| Crystal | Symmetry | Functional | Result |
|---|---|---|---|
| ordered In₀.₅Ga₀.₅As | P3m1 | DFT (PBEsol) | formation enthalpy -0.22 eV/atom |
| LuTaO₄ (lutetium tantalum oxide) | R3̄m | PBE0@PBE | computed bandgap energy 5.28 eV |